Simulation summary

[PBEsol on HSE06 geometries] 4H-silicon carbide (P6_3mc, #186), point defect Ta_Si, 4H polytype, charge -1, spin 1, on the quasi-cubic site of Si, about C3v symmetry, nucleus: Si with 4 C at 1.86 to 1.91 Å, 3.31 Å from the atom with the most spin, mean of 3 alike (remark: the isotropic part lacks core polarization): Fermi-contact hyperfine coupling a for silicon-29 = -19.5 MHz, ²⁹Si dipolar hyperfine coupling T (A∥ = a_iso + 2T) = -0.59 MHz